Calculated properties

* aqueous species Ti(C₃H₂O₄)₂(OH)(H₂O)⁻, octahedral, singlet, ligand bound by 4 carboxyl O; ligand, in any protonation state: malonate: ωB97M-V/SMD//B3LYP-D4 with no outer waters intrinsic atomic orbital (IAO) charge of the Ti atom 1.49 e, mean intrinsic atomic orbital charge per malonate ligand -1.19 e, intrinsic atomic orbital (IAO) charge of the hydroxo ligand -0.30 e, OH2 ligand group charge from intrinsic atomic orbital analysis 0.20 e, max q_IAO(H) 0.443 e